A neutral Cs interstitial in Cs2CoNiCl6 [P-3m1] (30-atom cell, from the pure elements) was studied in DFT-PBEsol (remark: doubtful: it includes the strain energy of another functional's geometry), where its E_f equals -1.24 eV. A neutral native iron interstitial (Feᵢ) in cubic iron [Fm3̄m, cubic] (27-atom cell, μ_i = μ_i(pure element)) was studied in DFT-PBEsol (remark: doubtful), where its E_f equals 5.03 eV. A neutral sulfur vacancy (V_S) (4-fold site) in hexagonal InScS₃ [P6₃/mmc, hexagonal] (30-atom cell, μ_i = μ_i(pure element)) was studied in SevenNet-0 (machine-learned potential), where its E_f equals 0.83 eV. A neutral native nitrogen interstitial (Nᵢ) in rhombohedral GaAlN₂ [R3̄m, rhombohedral] (32-atom cell, μ_i = μ_i(pure element)) was studied in DFT-r2SCAN (remark: doubtful: it includes the strain energy of another functional's geometry), where its E_f equals 4.42 eV.